At the r2SCAN+rVV10 level, the etch step (*O)2Si(OH)2 + HF(g) → (*O)2SiF(OH) + H2O(g) (HF replacing OH, with a neighbouring group of the surface as the proton's relay) on amorphous SiO₂ with an OH coverage of 4.1 nm⁻² (at a site where one Si atom starts bonded to O at 1.60, O at 1.63, O at 1.64, O at 1.64 Å, 1.45 nm² cell) (remark: one patch of a glass that a learned potential made; one site of one small amorphous model; the surface is metastable, as it has a lower form) shows a zero-point correction to the activation barrier (from the adsorbed state) of -0.06 eV, a zero-point correction to the transition-state energy (relative to the separated reactants) of 0.00 eV, a zero-point correction to the adsorption energy before reaction of 0.06 eV and a zero-point correction to the reaction energy (from the separated reactants to the separated products) of -0.02 eV. According to HSE06 on r2SCAN geometries, a Ga atom (bonded to 4 O; 2.69 Å from the defect) at interstitial H (charge +1; as a hydroxyl; nearest metals In at 2.6 Å, In at 2.6 Å, Ga at 2.7 Å, In at 3.1 Å and Zn at 3.2 Å) in amorphous oxide with a metal composition of In:Ga:Zn = 10:1:1 (remark: such values missed their lab check; a learned potential made the glass) has a quadrupole coupling C_Q of ⁷¹Ga of 10.6 MHz. According to hybrid DFT (HSE06), Ru on Al's site in wurtzite AlN (P63mc) (net spin 0 μB at charge +1 and 1 μB at charge 0) has a transition level above valence band (+1/0) of 2.77 eV and a transition level below conduction band (+1/0) of 2.82 eV. At the HSE06 ΔSCF on r2SCAN+rVV10 geometries level, a C atom (in C6H19HfN4; bonded to 2 H, N and C; one of 2 alike) of the adsorbed product of the step N-Hf(NEtMe)3* + N2H4 → N-Hf(NEtMe)2(NHNH2)* + HNEtMe (earlier: Hf(NEtMe)4 binds at N-H and loses NEtMe as HNEtMe) on β-Si3N4(0001) with 6.0 NH2 and 6.0 NH per nm² (coverage 0.67 per nm²) (remark: not checked against measurements; the product may have lower forms) shows a core-level C 1s binding-energy shift (relative to C bonded to 2 H, N and C in gaseous Hf(NEtMe)4) of -1.49 eV. At the hybrid DFT (HSE06) level, a Cu interstitial defect in wurtzite zinc monoxide (in the lowest form on its migration path) (remark: a rival form or path lies close; not checked against measurements) shows a relaxation volume (charge +1, Fermi level at the valence band top) of 16.2 Å³ and a relaxation volume (charge +1, Fermi level at the conduction band bottom) of 18.8 Å³. At the B2GP-PLYP-D3(BJ)//ωB97X-D3(BJ) level, the gas-phase dissociative electron attachment e⁻ + acac → CH3CCHC(O)CH3⁻ + O (parent molecule: the neutral radical of the acetylacetonato ligand) (remark: not checked against measurements) shows a thermochemical threshold energy at 0 K of 3.90 eV. At the ωB97M-V/SMD//B3LYP-D4 level, the aqueous cleavage of the Si-C bond of Si(OH)3-CH2NH2 (a cluster model of a low-k film, as made or after a plasma) by OH⁻ (3 further explicit waters, etchant at 1 mol/L, associative path) (remark: this method missed its lab check) shows a Gibbs energy barrier at 25 °C (largest rise from the reactants or any minimum reached first) of 100.4 kJ/mol, a log10 of the Eyring rate per bond in s⁻¹ (25 °C, 1 mol/L of etchant) of -4.8 and a log10 of the second-order Eyring rate constant per bond in L mol⁻¹ s⁻¹ (25 °C, dilute limit) of -3.0. According to transition-state theory on optB88-vdW//r2SCAN+rVV10, the reaction Ru(EtCp)2 → Ru(EtCp)* + EtCp* (Ru(EtCp)2 = bis(ethylcyclopentadienyl)ruthenium) at a full inhibitor layer of aniline (bound by aniline → C6H6N* + ½ H2; 2.6 per nm²) on bare Mo(110) (1.54 nm² cell, gas at 10 Pa) (remark: not checked against measurements; from a constrained structure, not a true saddle; its electronic state is in doubt; the final products' energy is unknown; with estimated vibrations) has a log10 of the net rate per site in s⁻¹, ignoring competing reactions (150 °C) of -67.5, a log10 of the net rate per site in s⁻¹, ignoring competing reactions (250 °C) of -54.9 and a log10 of the net rate per site in s⁻¹, ignoring competing reactions (350 °C) of -46.3. According to r2SCAN ΔSCF, the O atom (of those within 4 Å) whose 1s level changes most at an O vacancy holding one H (charge +1) in amorphous In-Ga-Zn oxide (In:Ga:Zn = 2:1:2) (remark: not checked against measurements; a learned potential made the glass; some sites include a lasting rearrangement of the glass) has a scatter (1σ) of the core-level O 1s binding-energy shift (over 12 sites) of 0.36 eV. According to r2SCAN+rVV10, one N2 molecule in amorphous Al₂SiO₅ network (at one cell's bottleneck, in a ring of 3 Al, 3 Si and 6 O atoms, centred 1.95 Å from the nearest atom of the undisturbed glass, closest contact N to O 2.25 Å, at the transition state) (remark: a learned potential made the glass; bonds of the glass change; the top is approximate, as no saddle converged) has a harmonic wavenumber of the guest with the glass held still (highest mode) of 2420 cm-1, a harmonic wavenumber of the guest with the glass held still (2nd highest mode) of 380 cm-1, a harmonic wavenumber of the guest with the glass held still (3rd highest mode) of 320 cm-1, a harmonic wavenumber of the guest with the glass held still (4th highest mode) of 310 cm-1 and a harmonic wavenumber of the guest with the glass held still (5th highest mode) of 240 cm-1. At the DFT (PBEsol) level, LaCo₂B₂ (I4/mmm, no. 139) (r2SCAN structure) shows a product ρλ of resistivity and mean free path (constant mean free path, along a) of 15.8 ×10⁻¹⁶ Ω m², a product ρλ of resistivity and mean free path (constant mean free path, along c) of 11.6 ×10⁻¹⁶ Ω m² and a product ρλ of resistivity and mean free path (constant mean free path, from the conductivity's mean over directions) of 14.1 ×10⁻¹⁶ Ω m². At the r2SCAN-D4//ωB97X-D3(BJ) level, the gas-phase dissociative ionization e⁻ + dmae → (CH3)2NCH2CHO⁺ + H + 2 e⁻ (parent molecule: 2-dimethylaminoethoxyl radical) (remark: not checked against measurements) shows a thermochemical threshold energy at 0 K of 8.64 eV. At the r2SCAN ΔSCF on r2SCAN+rVV10 geometries level, a surface Hf atom (bonded to 4 O, and to O of the adsorbate; 0.8 Å below the adsorbate-free surface's top heavy atom) beside intact adsorbed MoO2Cl2 on bare monoclinic HfO2(001) (coverage 0.95 per nm²) (remark: its lab check passed, but had no case like this; the surface is metastable, as it has a lower form; partly dissociated, with a bond stretched by over 18%; at best metastable, as a reacted form is lower; a bond of the surface opens; less sure for a transition metal in a compound) shows a core-level Hf 4f7/2 binding-energy shift (relative to the substrate's own line) of -0.13 eV, an initial-state part of the Hf 4f7/2 shift (relative to the substrate's own line) of -0.30 eV and a final-state (screening) part of the Hf 4f7/2 shift (relative to the substrate's own line) of 0.17 eV. At the r2SCAN ΔSCF on r2SCAN+rVV10 geometries level, an O atom (in C2H3O2; bonded to C, and to 2 La of the surface; one of 2 alike) of reacted acetic acid (split into C2H3O2 (on La) and H (on O)) on bare hexagonal La2O3(0001) (coverage 0.83 per nm²) (remark: its lab check passed, but had no case like this; other products may be lower; a little less sure, as it converged slowly) shows a core-level O 1s binding energy (from the vacuum level of the adsorbate-free surface, calibrated to one measured line) of 536.31 eV. According to r2SCAN with semicore states, an O atom (bonded to 3 Ga at 1.88 to 2.02 Å) in amorphous oxide with a metal composition of In:Ga:Zn = 1:4:1 (defect-free, quenched sample 1) (remark: such values missed their lab check; a learned potential made the glass) has a quadrupole coupling C_Q of ¹⁷O of 4.51 MHz. At the DFT (r2SCAN) level, an O atom (bonded to 2 In and 1 Ga; 3.64 Å from the defect) at interstitial H (charge +1; as a hydroxyl; nearest metals Zn at 2.4 Å, In at 2.6 Å, In at 2.7 Å, Zn at 2.8 Å and Ga at 2.9 Å) in amorphous oxide with a metal composition of In:Ga:Zn = 2:2:1 (remark: such values missed their lab check; a learned potential made the glass) shows a quadrupole coupling C_Q of ¹⁷O of 3.96 MHz and a field-gradient asymmetry η of 0.76. At the HSE06 on r2SCAN+rVV10 geometries level, rocksalt AlN co-doped with 4.17% Be on the cation sublattice and 4.17% O on the anion sublattice (stress-free, one quasi-random Al46Be2N46O2 cell) (remark: not checked against measurements) shows a highest filled level relative to the wurtzite phase's (aligned at the anions) of 0.86 eV and a lowest empty level relative to the wurtzite phase's (aligned at the anions) of 1.40 eV. According to PBE0-D3(BJ), the gas-phase reaction PH2(tBu) → PH3 + Me2C=CH2 (remark: not checked against measurements) has a reaction enthalpy at 298 K of 91.9 kJ/mol and a reaction entropy at 298 K and 1 bar of 159 J/(mol K). According to rev-vdW-DF2, CH₂OH* → CHOH* + H* on Rh(111) has a C-H distance in the transition state (breaking bond) of 1.53 Å, a magnitude of the transition state's imaginary frequency (rigid slab) of 771 cm-1, a net Bader charge on the adsorbate in the transition state of -0.14 e and a zero-point correction to the forward barrier of -0.15 eV. According to r2SCAN+rVV10, tetragonal (P42/nmc) ZrO2 with Y on 6.25% of the cation sites and F on 3.12% of the anion sites (stress-free, one quasi-random Zr30Y2O62F2 cell) (remark: not checked against measurements) has a Hill bulk modulus of 182 GPa and a Hill shear modulus of 71 GPa. At the PBEsol in Quantum ESPRESSO on r2SCAN+rVV10 geometries level, the Al(111)/w-Al₀.₆₇Sc₀.₃₃N(0001)/Al(111) capacitor in short circuit (8 cation planes thick, ordered alloy with zigzag chains of the rarer cation, fcc Al strained to fit the film, abrupt single-domain model) (remark: not checked against measurements; an electrode reconstructed) shows an out-of-plane electric field in the film (negative if it opposes the polarization) of 0.8 MV/cm. According to rev-vdW-DF2, the TiHCl₃* → TiCl₃* + H* step on the Al-terminated γ-TiAl(110) slab (remark: this method missed its lab check) has an activation barrier from the adsorbed reactant of 0.54 eV. According to BEEF-vdW on rescaled rev-vdW-DF2 geometries, one O-for-Si substitution 4.1 Å deep in NbSi₂(101̄2) with Si termination (O relaxes off the site) (remark: the same calculation in rev-vdW-DF2 missed its lab check on pure metals) has a substitution energy (O taken from gaseous H2O minus H2, Si returned to solid Si) of 2.86 eV. According to rev-vdW-DF2, the reaction Ir(acac)(CO)2* → Ir(acac)(CO)* + CO* on Ir(111) (acac: acetylacetonate) (remark: this method missed its lab check) has an activation barrier from the adsorbed reactant of 0.42 eV and an energy of the transition state relative to the gas-phase reactant of -2.57 eV.